Computed values

crystal	case	functional	remark	shift in bulk-based ionization potential from the bare-slab value (averaged over both surfaces) [eV]
unsupported w-AlN(101̄0) film (P6_3mc, 6 cation layers)	2×1 slab model with a 31 Å² cross section, 2 NH₃ added to each of its two faces	one-shot HSE06 on r2SCAN+rVV10 orbitals and geometries	not checked against measurements; sensitive to the arrangement of H	-0.29